{"formula": "ordered Mg2.5Cd0.5Ga", "sg": "Amm2, #38", "xc": "DFT (r2SCAN)", "remark": "doubtful: the cell and its end members may not have kept one structure", "energy of mixing from Mg3Ga and Cd3Ga in the Cmcm structure [meV/atom]": -16.00}